Calculated properties

Task: estimate the HSE result for WMoO4 in Cmmm (-1.5% uniaxial strain along [001]).
Answer: DOS within ~0.2 eV of E_F 0.221 states/eV per atom

Q: What does GGA-PBEsol give for tetragonal Mo2RhCu in P4/mmm, no. 123 (using the Mo2RhPt cell parameters)?
A: The DOS within ~0.2 eV of E_F is 1.069 states/eV per atom and the mean magnitude of the group velocity on the Fermi surface is 3.485 10⁵ m/s.

Task: estimate the HSE12s result for trigonal SrLuZn2Si2 in P-3m1, no. 164.
Answer: DOS within ~0.2 eV of E_F 0.406 states/eV per atom

Task: estimate the LDA result for cubic TiFeCoSi in F-43m, no. 216.
Answer: DOS within ~0.2 eV of E_F 0.664 states/eV per atom and mean magnitude of the group velocity on the Fermi surface 1.886 10⁵ m/s

Q: What does GGA-PBEsol give for L12 Al3Y in Pm-3m?
A: The DOS within ~0.2 eV of E_F is 0.308 states/eV per atom, the mean magnitude of the group velocity on the Fermi surface is 7.894 10⁵ m/s, the Drude ħω_p (rms average over x, y and z) is 5.812 eV and the mean ρ_0 × λ over crystal directions is 14.04 10⁻¹⁶ Ω m².

Task: estimate the r2SCAN+D3(BJ) result for tetragonal Sc3S4 in I4/mmm, no. 139 ((100) biaxial strain, ε = -1.6%).
Answer: DOS within ~0.2 eV of E_F 0.257 states/eV per atom, total energy per atom referenced to zero strain 7.651 meV/atom and average in-plane normal stress (+ tensile, − compressive) -4.161 GPa

Q: What does WC give for orthorhombic SnP3 in Pmm2, no. 25 (using the SnAs3 cell parameters)?
A: The DOS within ~0.2 eV of E_F is 0.432 states/eV per atom.

Q: What does SCAN give for SnV3CGe3 in P3m1 (on the lattice of SnSi3CGe3)?
A: The DOS within ~0.2 eV of E_F is 0.666 states/eV per atom, the DOS spin polarization near E_F is 98.47 % and the maximum spin magnetic moment on a single atom is 1.493 μ_B.

Task: estimate the HSE result for Zr2InN in P63/mmc.
Answer: DOS within ~0.2 eV of E_F 0.334 states/eV per atom

Task: estimate the MN15-L result for Zn7P in Fm-3m.
Answer: DOS within ~0.2 eV of E_F 0.301 states/eV per atom

Task: estimate the HSE result for ZrMnAu4 in C2/m.
Answer: DOS within ~0.2 eV of E_F 0.301 states/eV per atom, DOS spin polarization near E_F 7.58 %, Voigt–Reuss–Hill shear modulus 47.29 GPa, Hill-averaged Young's modulus 127.0 GPa, maximum spin magnetic moment on a single atom 4.547 μ_B and Poisson's ratio (Voigt–Reuss–Hill average) 0.342

Task: estimate the HSE result for orthorhombic Nb in Fddd, no. 70 (at 6 GPa).
Answer: DOS within ~0.2 eV of E_F 0.870 states/eV per atom and mean magnitude of the group velocity on the Fermi surface 6.604 10⁵ m/s

Q: What does HSE give for tetragonal InSc in P4/mmm, no. 123?
A: The DOS within ~0.2 eV of E_F is 0.545 states/eV per atom.

Task: estimate the r2SCAN+rVV10 result for cubic ZrRuFePb in F-43m, no. 216 (using the ZrRuFeSn cell parameters).
Answer: DOS within ~0.2 eV of E_F 0.182 states/eV per atom, mean magnitude of the group velocity on the Fermi surface 1.783 10⁵ m/s and maximum spin magnetic moment on a single atom 0.000 μ_B

Q: What does GGA-PBEsol give for tetragonal TiNbCu6 in P4/mmm, no. 123?
A: The DOS within ~0.2 eV of E_F is 0.537 states/eV per atom, the Voigt–Reuss–Hill shear modulus is 51.50 GPa, the Hill-averaged Young's modulus is 140.5 GPa, the stiffness matrix element C11 is 278.7 GPa, the stiffness matrix element C12 is 75.68 GPa and the stiffness matrix element C13 is 161.3 GPa.

Task: estimate the r²SCAN result for tetragonal Mg3Pt2Au in P4/mmm, no. 123.
Answer: DOS within ~0.2 eV of E_F 0.238 states/eV per atom